Within PBE0-D3(BJ)//ωB97X-D3(BJ), the gas-phase dissociative electron attachment e⁻ + SiCl3(OSiMe3) → SiCl2(OSiMe3)⁻ + Cl (remark: not checked against measurements) is found to have a thermodynamic threshold (T = 0 K) of 2.32 eV. dissociative ionization of gaseous SbCl3(NH3) into SbCl2(NH3) + Cl⁺ + 2 e⁻ by electron impact was studied in B2GP-PLYP-D3(BJ)//ωB97X-D3(BJ) (remark: not checked against measurements), where its thermodynamic threshold (T = 0 K) equals 16.30 eV. Within B2GP-PLYP-D3(BJ)//ωB97X-D3(BJ), the gas-phase dissociative electron attachment e⁻ + WO2(OiPr)2 → WO2(OiPr)⁻ + OiPr (remark: not checked against measurements) is found to have a thermodynamic threshold (T = 0 K) of 3.00 eV. the formation of the Si(SiH3)F⁺/F⁻ ion pair in electron collisions with free Si(SiH3)F2 molecules was studied in B2GP-PLYP-D3(BJ)//ωB97X-D3(BJ) (remark: not checked against measurements), where its thermodynamic threshold (T = 0 K) equals 10.19 eV. the gas-phase dissociative ionization e⁻ + GeH3(NMe2) → GeH3 + NMe2⁺ + 2 e⁻ was studied in ωB97M-V//ωB97X-D3(BJ) (remark: not checked against measurements; a ground state's spin is unsure; the ion is taken intact, though it has a lower isomer), where its thermodynamic threshold (T = 0 K) equals 11.80 eV. Within PBE0-D3(BJ)//ωB97X-D3(BJ), the dissociative (e,2e) ionization of gas-phase Bi(SH)3 to SH⁺ and neutral Bi(SH)2 (remark: not checked against measurements) is found to have a thermodynamic threshold (T = 0 K) of 12.69 eV. Within ωB97M-V//ωB97X-D3(BJ), the gas-phase dissociative ionization e⁻ + SiH(CF3) → SiH⁺ + CF3 + 2 e⁻ (remark: not checked against measurements) is found to have a thermodynamic threshold (T = 0 K) of 10.87 eV. Within CCSD(T)//ωB97X-D3(BJ), the gas-phase dissociative electron attachment e⁻ + InCl2(SMe) → InCl2⁻ + SMe (remark: not checked against measurements) is found to have a thermodynamic threshold (T = 0 K) of -0.53 eV. the gas-phase dissociative electron attachment e⁻ + mmp → CH3OCH2C(O)CH3 + CH3⁻ (parent molecule: 1-methoxy-2-methyl-2-propoxyl radical) was studied in CCSD(T)//ωB97X-D3(BJ) (remark: not checked against measurements), where its thermodynamic threshold (T = 0 K) equals 0.13 eV. Within CCSD(T)//ωB97X-D3(BJ), the capture of a free electron by vapor-phase SiF3(OH) with dissociation to SiF3⁻ + OH (remark: not checked against measurements) is found to have a thermodynamic threshold (T = 0 K) of 3.62 eV. Cl⁻ production by DEA to gas-phase GeCl3I with GeCl2I as the neutral fragment was studied in CCSD(T)//ωB97X-D3(BJ) (remark: not checked against measurements), where its thermodynamic threshold (T = 0 K) equals 0.19 eV. Within PBE0-D3(BJ)//ωB97X-D3(BJ), TeO⁺ formation from gas-phase TeO2 (e⁻ + TeO2 → TeO⁺ + O + 2e⁻) (remark: not checked against measurements) is found to have a thermodynamic threshold (T = 0 K) of 12.95 eV. Within CCSD(T)//ωB97X-D3(BJ), the gas-phase dissociative electron attachment e⁻ + SrMe → Sr + CH3⁻ (remark: not checked against measurements) is found to have a thermodynamic threshold (T = 0 K) of 1.28 eV. Within B2GP-PLYP-D3(BJ)//ωB97X-D3(BJ), the reaction CH3CHF(g) + e⁻ → CH3CF⁻(g) + H(g) (parent molecule: 1-fluoroethyl radical) (remark: not checked against measurements) is found to have a thermodynamic threshold (T = 0 K) of 3.51 eV. Within B2GP-PLYP-D3(BJ)//ωB97X-D3(BJ), Cl⁻ production by DEA to gas-phase ZrCl4 with ZrCl3 as the neutral fragment (remark: not checked against measurements) is found to have a thermodynamic threshold (T = 0 K) of 1.43 eV. Within r2SCAN-D4//ωB97X-D3(BJ), the gas-phase dissociative ionization e⁻ + RhCp(thf) → RhCp⁺ + THF + 2 e⁻ (thf: tetrahydrofuran) (remark: not checked against measurements) is found to have a thermodynamic threshold (T = 0 K) of 7.38 eV. the gas-phase ion-pair formation e⁻ + Rh(MeCp)(C4H6) → Rh(MeCp)⁻ + 1,3-C4H6⁺ + e⁻ (ligand: butadiene) was studied in r2SCAN-D4//ωB97X-D3(BJ) (remark: not checked against measurements; the double hybrid and the other functionals disagree), where its thermodynamic threshold (T = 0 K) equals 11.42 eV. Within B2GP-PLYP-D3(BJ)//ωB97X-D3(BJ), the gas-phase dissociative ionization e⁻ + HfBr(NMe2)3 → HfBr(NMe2)2⁺ + NMe2 + 2 e⁻ (remark: not checked against measurements) is found to have a thermodynamic threshold (T = 0 K) of 10.22 eV. Within r2SCAN-D4//ωB97X-D3(BJ), the gas-phase ion-pair formation e⁻ + GaMe2(SiMe3) → GaMe2⁺ + SiMe3⁻ + e⁻ (remark: not checked against measurements) is found to have a thermodynamic threshold (T = 0 K) of 8.06 eV. Br⁻ production by DEA to gas-phase CBrI with CI as the neutral fragment was studied in ωB97M-V//ωB97X-D3(BJ) (remark: not checked against measurements), where its thermodynamic threshold (T = 0 K) equals -0.55 eV. the gas-phase dissociative ionization e⁻ + Hf(MeCp)2Me(OMe) → Hf(MeCp)2Me⁺ + OCH3 + 2 e⁻ was studied in ωB97M-V//ωB97X-D3(BJ) (remark: not checked against measurements), where its thermodynamic threshold (T = 0 K) equals 10.03 eV. Within r2SCAN-D4//ωB97X-D3(BJ), the electron-induced ion-pair dissociation of gaseous Mo(C6H6)(CO) into C6H6⁺ and Mo(CO)⁻ (remark: not checked against measurements; the double hybrid and the other functionals disagree; a ground state's spin is unsure) is found to have a thermodynamic threshold (T = 0 K) of 10.73 eV. Within B2GP-PLYP-D3(BJ)//ωB97X-D3(BJ), the gas-phase dissociative electron attachment e⁻ + HfEt(NMe2)3 → Hf(NMe2)3 + C2H5⁻ (remark: not checked against measurements) is found to have a thermodynamic threshold (T = 0 K) of 3.56 eV. Within B2GP-PLYP-D3(BJ)//ωB97X-D3(BJ), Br⁻ production by DEA to gas-phase RhBr(CO)3 with Rh(CO)3 as the neutral fragment (remark: not checked against measurements) is found to have a thermodynamic threshold (T = 0 K) of -0.05 eV. Within B2GP-PLYP-D3(BJ)//ωB97X-D3(BJ), the gas-phase dissociative ionization e⁻ + TiCp(NH2) → Ti(NH2)⁺ + Cp + 2 e⁻ (remark: not checked against measurements) is found to have a thermodynamic threshold (T = 0 K) of 10.73 eV. Within ωB97M-V//ωB97X-D3(BJ), the gas-phase dissociative electron attachment e⁻ + P2H4 → PH2⁻ + PH2 (parent molecule: diphosphane) (remark: not checked against measurements) is found to have a thermodynamic threshold (T = 0 K) of 1.23 eV. Within r2SCAN-D4//ωB97X-D3(BJ), the gas-phase dissociative ionization e⁻ + MoMeF → MoF + CH3⁺ + 2 e⁻ (remark: not checked against measurements) is found to have a thermodynamic threshold (T = 0 K) of 12.46 eV. IrCl2Br⁺ formation from gas-phase IrCl3Br (e⁻ + IrCl3Br → IrCl2Br⁺ + Cl + 2e⁻) was studied in B2GP-PLYP-D3(BJ)//ωB97X-D3(BJ) (remark: not checked against measurements; a ground state's spin is unsure), where its thermodynamic threshold (T = 0 K) equals 11.50 eV. Within B2GP-PLYP-D3(BJ)//ωB97X-D3(BJ), the gas-phase dissociative electron attachment e⁻ + WO2(NMe2) → WO(NMe2) + O⁻ (remark: not checked against measurements) is found to have a thermodynamic threshold (T = 0 K) of 6.36 eV. the gas-phase ion-pair formation e⁻ + WCp(CO)(NO) → WCp(CO)⁺ + NO⁻ + e⁻ was studied in r2SCAN-D4//ωB97X-D3(BJ) (remark: not checked against measurements; a ground state's spin is unsure), where its thermodynamic threshold (T = 0 K) equals 10.57 eV. the gas-phase dissociative electron attachment e⁻ + RuMe2 → RuMe + CH3⁻ was studied in PBE0-D3(BJ)//ωB97X-D3(BJ) (remark: not checked against measurements), where its thermodynamic threshold (T = 0 K) equals 2.36 eV. the formation of the RuI2⁺/I⁻ ion pair in electron collisions with free RuI3 molecules was studied in r2SCAN-D4//ωB97X-D3(BJ) (remark: not checked against measurements; a ground state's spin is unsure), where its thermodynamic threshold (T = 0 K) equals 7.46 eV.